rhombohedral OsCuO₃ in R3̄c, no. 167, Au_Cu, 1 out of 8 by PET-OMAD-S (machine-learned potential) -> substitution energy E_sub 2.6 eV
orthorhombic ZnSn₃O₄ in Pmm2, no. 25, Cl_O (next to 2 Zn), 1 out of 16 by SevenNet-l3i5+D3(BJ) (machine-learned potential) -> substitution energy E_sub 1.2 eV